CuSc5Se4 (space group I4/m) by HSE06 → calculated Eg 0.00 eV
Sc4ZnGa3 (space group Amm2), helium at an interstitial site (He_i) by r2SCAN (remark: in a cell of 16 atoms) → binding energy Eb of one inserted He atom -1.71 eV, ΔV_rel(He_i) 5.0 Å3